| compound | symmetry | theory | ΔEf [eV per atom] |
|---|---|---|---|
| tetragonal LaIrPtSi2 | P4/nmm | PBEsol | -1.16 |
| tetragonal Nb2Te | P4/nmm | rVV10 | -0.23 |